compound, case, method, remark, result
amorphous phase of InGaZnO4 (270 K/ps quench), "In atom (bonded to 6 O; 2.18 Å from the defect) at an O vacancy (charge +2; the missing O was bonded to 1 In and 2 Ga; nearest metals Ga at 2.1 Å, In at 2.2 Å, Ga at 2.4 Å, Zn at 3.0 Å and Ga at 3.0 Å)", HSE06 on r2SCAN geometries, "such values missed their lab check, which had only other elements; a learned potential made the glass; includes a lasting rearrangement of the glass", C_Q (e²qQ/h) of ¹¹⁵In 102 MHz
amorphous In-Ga-Zn-O (In:Ga:Zn = 3:1:2), "In atom (bonded to 5 O; 3.55 Å from the defect) at interstitial H (charge -1; as H on metal; nearest metals Zn at 1.7 Å, In at 2.0 Å, Ga at 2.9 Å, Zn at 2.9 Å and Zn at 3.2 Å)", LAK on r2SCAN geometries, "such values missed their lab check, which had only other elements; a learned potential made the glass; usually not the lowest form at this charge", C_Q (e²qQ/h) of ¹¹⁵In -226 MHz
amorphous In-Ga-Zn-O (In:Ga:Zn = 4:2:3), "In atom (bonded to 5 O; 3.74 Å from the defect) at interstitial H (charge -1; as a hydroxyl; nearest metals Zn at 2.5 Å, In at 2.5 Å, In at 2.5 Å, In at 2.7 Å and Zn at 2.9 Å)", HSE06 on r2SCAN geometries, "such values missed their lab check, which had only other elements; a learned potential made the glass; it may ionize in a larger cell; metals trap two of the electrons, and in HSE06 such forms are almost never as stable as charge +1", C_Q (e²qQ/h) of ¹¹⁵In 239 MHz
amorphous In-Ga-Zn-O (In:Ga:Zn = 3:1:1), "In atom (bonded to 6 O; to 5 O without the defect; 2.61 Å from the defect) at interstitial H (charge +1; as a hydroxyl; nearest metals In at 2.6 Å, In at 2.6 Å, In at 3.0 Å, Ga at 3.2 Å and In at 3.8 Å)", HSE06 on r2SCAN geometries, "such values missed their lab check, which had only other elements; a learned potential made the glass; the sign means little, as η is near 1", C_Q (e²qQ/h) of ¹¹⁵In 305 MHz
amorphous In-Ga-Zn oxide (In:Ga:Zn = 5:1:6), "In atom (bonded to 5 O at 2.08 to 2.26 Å), defect-free, quenched sample 2", LAK on r2SCAN geometries, "such values missed their lab check, which had only other elements; a learned potential made the glass", C_Q (e²qQ/h) of ¹¹⁵In 218 MHz
amorphous In-Ga-Zn-O (In:Ga:Zn = 10:1:1), "In atom (bonded to 5 O and 1 H; to 6 O without the defect; 2.19 Å from the defect) at interstitial H (charge -1; as H on metal; nearest metals In at 1.9 Å, In at 2.2 Å, In at 2.6 Å, In at 3.2 Å and In at 3.3 Å)", r2SCAN meta-GGA, "such values missed their lab check, which had only other elements; a learned potential made the glass; usually not the lowest form at this charge", C_Q (e²qQ/h) of ¹¹⁵In -255 MHz; asymmetry parameter of the nuclear quadrupole interaction 0.68
amorphous In-Ga-Zn-O (In:Ga:Zn = 2:1:1), "In atom (bonded to 5 O; 2.63 Å from the defect) at interstitial H (charge -1; as H on metal; nearest metals Zn at 1.6 Å, Zn at 1.7 Å, In at 2.6 Å, Ga at 2.9 Å and Zn at 3.2 Å)", HSE06 on r2SCAN geometries, "such values missed their lab check, which had only other elements; a learned potential made the glass; usually not the lowest form at this charge; includes a lasting rearrangement of the glass", C_Q (e²qQ/h) of ¹¹⁵In 354 MHz
amorphous In-Ga-Zn-O (In:Ga:Zn = 5:1:3), "In atom (bonded to 6 O; to 5 O without the defect; 2.77 Å from the defect) at interstitial H (charge -1; as a hydroxyl; nearest metals Zn at 2.4 Å, Ga at 2.5 Å, In at 2.6 Å, In at 2.7 Å and In at 2.8 Å)", LAK on r2SCAN geometries, "such values missed their lab check, which had only other elements; a learned potential made the glass; metals trap two of the electrons, and in HSE06 such forms are almost never as stable as charge +1", C_Q (e²qQ/h) of ¹¹⁵In 117 MHz
amorphous In-Ga-Zn oxide (In:Ga:Zn = 1:2:1), "In atom (bonded to 7 O at 2.08 to 2.60 Å), defect-free, quenched sample 2", LAK on r2SCAN geometries, "such values missed their lab check, which had only other elements; a learned potential made the glass", C_Q (e²qQ/h) of ¹¹⁵In 174 MHz
amorphous In-Ga-Zn-O (In:Ga:Zn = 4:1:1), "In atom (bonded to 6 O at 2.15 to 2.31 Å), defect-free, melt-quenched sample 1", r2SCAN meta-GGA, "such values missed their lab check, which had only other elements; a learned potential made the glass", C_Q (e²qQ/h) of ¹¹⁵In -164 MHz; asymmetry parameter of the nuclear quadrupole interaction 0.72
In2O3 (amorphous), "In atom (neighbours O at 2.05, 2.13, 2.19 and 2.20 Å; H at 1.88 Å; nearest metal In at 3.32 Å; 1.88 Å from the defect) at an O vacancy holding one H (charge +1; as H on metal; the missing O was bonded to 3 In; nearest metals In at 2.2 Å, In at 2.2 Å, In at 2.3 Å, In at 3.8 Å and In at 3.8 Å)", LAK on r2SCAN geometries, "such values missed their lab check, which had only other elements; a learned potential made the glass", C_Q (e²qQ/h) of ¹¹⁵In -189 MHz; asymmetry parameter of the nuclear quadrupole interaction 0.23
amorphous In-Ga-O with In:Ga = 3:1, "In atom (with a share of the trapped electrons; neighbours O at 2.08, 2.11, 2.29 and 2.32 Å; nearest metal In at 2.84 Å; 2.73 Å from the defect) at interstitial H (charge -1; as a hydroxyl; nearest metals In at 2.6 Å, In at 2.6 Å, In at 2.7 Å, Ga at 2.8 Å and Ga at 2.9 Å)", LAK on r2SCAN geometries, "such values missed their lab check, which had only other elements; a learned potential made the glass; it may ionize in a larger cell; metals trap two of the electrons, and in HSE06 such forms are almost never as stable as charge +1", C_Q (e²qQ/h) of ¹¹⁵In 286 MHz; asymmetry parameter of the nuclear quadrupole interaction 0.61
amorphous In-Ga-Zn-O (In:Ga:Zn = 2:2:1), "In atom (bonded to 6 O; 2.60 Å from the defect) at interstitial H (charge +1; as a hydroxyl; nearest metals In at 2.6 Å, Ga at 2.6 Å, In at 2.7 Å, Ga at 2.7 Å and Ga at 3.0 Å)", r2SCAN meta-GGA, "such values missed their lab check, which had only other elements; a learned potential made the glass", C_Q (e²qQ/h) of ¹¹⁵In 337 MHz; asymmetry parameter of the nuclear quadrupole interaction 0.66
amorphous In-Ga-Zn-O (In:Ga:Zn = 1:1:4), "In atom (with a share of the trapped electrons; neighbours O at 2.10, 2.18, 2.23 and 2.26 Å; nearest metal In at 2.79 Å; 2.48 Å from the defect) at interstitial H (charge -1; as a hydroxyl; nearest metals In at 2.5 Å, Zn at 2.7 Å, Zn at 2.7 Å, Zn at 2.7 Å and Zn at 2.7 Å)", HSE06 on r2SCAN geometries, "such values missed their lab check, which had only other elements; a learned potential made the glass; metals trap two of the electrons, and in HSE06 such forms are almost never as stable as charge +1; includes a lasting rearrangement of the glass", C_Q (e²qQ/h) of ¹¹⁵In 174 MHz; asymmetry parameter of the nuclear quadrupole interaction 0.64
amorphous In-Zn-O with In:Zn = 5:1, "In atom (bonded to 5 O; 2.68 Å from the defect) at interstitial H (charge -1; as H on metal; nearest metals In at 1.8 Å, In at 2.6 Å, In at 2.7 Å, In at 3.0 Å and In at 3.1 Å)", r2SCAN meta-GGA, "such values missed their lab check, which had only other elements; a learned potential made the glass; usually not the lowest form at this charge", C_Q (e²qQ/h) of ¹¹⁵In 306 MHz; asymmetry parameter of the nuclear quadrupole interaction 0.43
amorphous In-Ga-O with In:Ga = 1:1, "In atom (bonded to 5 O at 2.09 to 2.23 Å), defect-free, melt-quenched sample 3", LAK on r2SCAN geometries, "such values missed their lab check, which had only other elements; a learned potential made the glass", C_Q (e²qQ/h) of ¹¹⁵In 204 MHz
amorphous In-Zn oxide (In:Zn = 1:1), "In atom (bonded to 6 O; 3.62 Å from the defect) at interstitial H (charge -1; as H on metal; nearest metals Zn at 1.7 Å, In at 1.9 Å, Zn at 2.5 Å, Zn at 3.2 Å and In at 3.3 Å)", r2SCAN meta-GGA, "such values missed their lab check, which had only other elements; a learned potential made the glass; usually not the lowest form at this charge", C_Q (e²qQ/h) of ¹¹⁵In 24 MHz; asymmetry parameter of the nuclear quadrupole interaction 0.73